First-principles data

* Ga$_{4}$Ir$_{2}$YLa [Amm2]: r2SCAN meta-GGA average interband ε₂ between 800 and 2500 nm 29
* Cd$_{2}$Eu [Imma]: r2SCAN meta-GGA Eu 5d PDOS per atom integrated over occupied states 2.0, band center ε_5d − E$_{F}$ of occupied Eu states -1.91 eV, Eu 4f PDOS per atom integrated over occupied states 6.9, band center ε_4f − E$_{F}$ of occupied Eu states -0.40 eV, Cd 4d PDOS per atom integrated over occupied states 9.9, band center ε_4d − E$_{F}$ of occupied Cd states -9.01 eV